First-principles data

r2SCAN+rVV10 predicts that a (11-20) slab of V<sub>3</sub>Ru<sub>3</sub>Ga<sub>2</sub> [R3m] (10.5 Å film) has a work function of 4.7 eV.
When Rh (fcc, Fm-3m) is measured, the work function is 4.9 eV. DFT-HSE06 gives a (0001) slab of Rh (rhodium metal) [R-3m] (6.5 Å film) (remark: doubtful) a work function of 4.8 eV.
HSE03 predicts that the (100) surface of ZrIrCu [Cmcm] (8.4 Å film) has a work function of 4.3 eV.
N12 gives a (10-10) slab of Y<sub>3</sub>RhGa<sub>3</sub>Sn<sub>2</sub> [P-62m] (12.4 Å film) a work function of 3.1 eV.
DFT-HSE06 predicts that a (11-20) slab of BaLaPd<sub>2</sub>Ga<sub>2</sub> [P-3m1] (6.8 Å film) has a work function of 2.9 eV.
DFT-PBEsol predicts that the (11-20) surface of YVN2 [P63/mmc] (7.7 Å film) (remark: doubtful) has a work function of 2.9 eV.
DFT-HSE06 gives a (110) slab of CrRh [P4/mmm] (9.2 Å film) a work function of 4.4 eV.
DFT-HSE06 predicts that a (100) slab of La<sub>2</sub>Rh<sub>2</sub>In [P4/mbm] (3.8 Å film) (remark: doubtful) has a work function of 2.3 eV.
DFT-HSE06 gives the (100) surface of YSc2ZrSb2 [I4mm] (8.3 Å film) a work function of 3.4 eV.
r2SCAN+SOC gives a (10-10) slab of Sr<sub>3</sub>RhIn<sub>3</sub>Sn<sub>2</sub> [P-62m] (20.0 Å film) a work function of 3.1 eV.
DFT-HSE06 predicts that the (110) surface of Y2AgSe [Cmcm] (7.8 Å film) has a work function of 2.9 eV.
r2SCAN+D3(BJ)-ATM predicts that a (100) slab of Sc<sub>3</sub>Cu [Pnma] (9.2 Å film) has a work function of 2.6 eV.
DFT-HSE06 predicts that a neutral Te vacancy defect (Vac<sub>Te</sub>) (next to 1 Hf and 2 Nb) in a sheet of Hf<sub>2</sub>NbTe<sub>6</sub> (27-atom cell) (remark: doubtful: the result may have an error that comes from the set-up or the analysis) has a work function of 4.8 eV.
DFT-r2SCAN gives a (110) slab of WMn<sub>2</sub>Al [Fm-3m] (6.2 Å film) (remark: doubtful) a work function of 4.8 eV.
DFT-HSE06 gives the (10-10) surface of In2Sn7 [P-31m] (14.8 Å film) a work function of 4.0 eV.
r2SCAN+SOC predicts that a (110) slab of MgNb<sub>2</sub>Ir<sub>3</sub> [P4/mmm] (4.1 Å film) has a work function of 4.3 eV.
DFT-PBEsol gives a (010) slab of Ta<sub>2</sub>Nb<sub>3</sub>Ru [Cmmm] (13.6 Å film) a work function of 4.5 eV.
vdW-DF-cx gives a (100) slab of LaPdAuGe<sub>2</sub> [P4/nmm] (6.6 Å film) a work function of 4.0 eV.
DFT-HSE06 gives a (010) slab of Ta<sub>3</sub>Nb<sub>2</sub>VC<sub>6</sub> [C2/m] (4.7 Å film) a work function of 4.1 eV.
DFT-HSE06 gives a (0001) slab of VRh<sub>3</sub> [P6<sub>3</sub>/mmc] (6.4 Å film) a work function of 4.9 eV.
DFT-r2SCAN gives a (100) slab of RuRh<sub>3</sub> [I4/mmm] (3.8 Å film) a work function of 5.0 eV.
DFT (LDA) predicts that a (11-20) slab of La<sub>2</sub>BiS [R-3m] (10.9 Å film) has a work function of 3.3 eV.
DFT-HSE06 gives a (100) slab of SrPd<sub>2</sub>GaSi [P4/nmm] (6.4 Å film) a work function of 3.4 eV.
DFT-PBEsol gives a (110) slab of ScZr<sub>4</sub>In<sub>5</sub> [P4/mmm] (8.8 Å film) a work function of 3.9 eV.
DFT-r2SCAN gives a (101)-oriented film of Hf<sub>2</sub>Ni<sub>2</sub>Ga (about 12 Å thick (on the ordered crystal's own axes), with Fe for the outermost Ni) (remark: doubtful) a work function of 3.4 eV.
DFT-r2SCAN predicts that a (110) slab of Sc<sub>5</sub>Rh<sub>4</sub>Sn [P4/mmm] (8.9 Å film) has a work function of 3.9 eV.
HSE03 predicts that a (110) slab of Mg<sub>3</sub>La<sub>4</sub>Co<sub>2</sub> [P2/m] (13.2 Å film) has a work function of 2.8 eV.
DFT-PBEsol predicts that the (001) surface of TaW2 [C2/m] (6.1 Å film) has a work function of 4.0 eV.
N12 gives a (110) film of ZrTaC (about 9 Å thick (on the ordered crystal's own axes)) a work function of 2.7 eV.
DFT-PBEsol predicts that a (010) slab of BaSbAs [P2<sub>1</sub>/m] (10.7 Å film) has a work function of 3.3 eV.
HSEsol gives a (11-20) slab of Nb<sub>4</sub>InC<sub>2</sub>Se [P-6m2] (6.5 Å film) a work function of 3.9 eV.
DFT-HSE06 gives a (010) slab of PdAu<sub>2</sub>Sn<sub>4</sub> [C2/m] (6.3 Å film) a work function of 4.4 eV.